According to HSE06, the barium-aluminum pair (Ba_Hf–Al_Hf) in monoclinic HfO2 has a metastable transition level ε(-2/-3) measured from the VBM of 2.29 eV and a metastable transition level ε(-2/-3) measured down from the CBM of 3.40 eV.